First-principles data

(11-20) β-N4Si3 surface; r2SCAN meta-GGA; ionisation energy: 5.22 eV
(001) NaNdO3Pd surface (C2/m); r2SCAN meta-GGA (remark: 4f levels left out); ionisation energy: 3.69 eV
(001) CsSe2SnTe surface (P-1); r²SCAN+rVV10; ionisation energy: 4.65 eV
(110) tetragonal AgGaS2 surface; r²SCAN+rVV10; ionisation energy: 6.27 eV
CuAlP2S6 (C2), (001) surface; r²SCAN+rVV10; ionisation energy: 5.68 eV
(010) Ga3SbTe3 surface (Cm); r²SCAN+rVV10; ionisation energy: 5.01 eV
(110) CdHg3Se4 surface (Pmn21); r²SCAN+rVV10; ionisation energy: 5.65 eV
(10-14) O2PrRb surface (R-3m); r2SCAN meta-GGA (remark: 4f levels left out); ionisation energy: 3.63 eV
Ba3Zr2S7 (I4/mmm), (001) surface; r²SCAN+rVV10; ionisation energy: 4.64 eV
(001) Bi4Cs2Se7 surface (P21/m); r2SCAN meta-GGA; ionisation energy: 5.55 eV
(111) HfO4Sn surface (P2/c); r2SCAN meta-GGA; ionisation energy: 7.20 eV
(010) orthorhombic GaLiSe2 surface; r²SCAN+rVV10; ionisation energy: 6.30 eV